{"formula": "(11-20)-oriented Nb3Se4 surface", "sg": "No. 176", "case": "terminated by Se over Nb and NbSe", "xc": "r2SCAN", "work function φ [eV]": 3.7}
{"formula": "(011)-oriented Sc3Ir4Al surface", "sg": "No. 47", "case": "terminated by ScIr over IrAl", "xc": "r2SCAN", "work function φ [eV]": 3.3}
{"formula": "SrCu2Sb2", "sg": "P4/nmm", "case": "(001) surface, ending in Sr over Sb", "xc": "r2SCAN", "work function φ [eV]": 2.4}
{"formula": "(101)-oriented Zr2NiPdCu2In2 surface", "sg": "No. 115", "case": "terminated by 2 Cu over 2 Zr", "xc": "r2SCAN", "work function φ [eV]": 4.3}
{"formula": "(001)-oriented V2P5O16 surface", "sg": "No. 13", "case": "terminated by O over PO", "xc": "r2SCAN", "work function φ [eV]": 7.4}
{"formula": "(001)-oriented Zr5Mo surface", "sg": "No. 12", "case": "terminated by Zr over Zr and Zr", "xc": "r2SCAN", "work function φ [eV]": 3.3}
{"formula": "(100)-oriented iron ditelluride surface", "sg": "No. 205", "case": "terminated by Te over Fe", "xc": "r2SCAN", "work function φ [eV]": 4.6}
{"formula": "(20-1)-oriented W2NiP3 surface", "sg": "No. 12", "case": "terminated by P over P and W2Ni", "xc": "r2SCAN", "work function φ [eV]": 5.3}